Calculated properties

1. Sc₂PN [R-3m]: r2SCAN average volume per atom 14.7 A^3/atom